[Sc(HO2)(OH)(H2O)4]⁺(aq), distorted pentagonal bipyramidal, singlet, ligand bound by 1 O and 1 OH, protonated at coordinated O; ligand, in any protonation state: peroxide by B3LYP-D4/C-PCM with no outer waters → bond length from Sc to the ligand's O 2.035 Å, bond length from Sc to the ligand's OH 2.219 Å, bond length from Sc to hydroxide 1.956 Å, shortest bond length from Sc to water 2.231 Å, longest bond length from Sc to water 2.270 Å